Crystal  System  Functional  Remark  ¹²¹Sb principal hyperfine coupling constant of smallest magnitude [MHz]  A(¹²¹Sb) principal value (second largest in magnitude) [MHz]  Antimony-121 hyperfine interaction principal value of greatest magnitude [MHz]
diamond cubic silicon  antimony-vacancy complex (SbSi–VSi), charge -2, spin 1/2, about D3d symmetry, nucleus: Sb with 6 Si at 2.82 to 2.83 Å, part of the defect, 2.82 Å from the atom with the most spin  HSE06  probably depends on the cell's size; sensitive to the k-mesh; the isotropic part lacks core polarization  5357  5381  5381